Calculated properties

Compound  Space group  System  Method  Surface energy [J m-2]
HfTaNb14  Cmmm, No. 65  (111) facet  DFT (r2SCAN)  2.2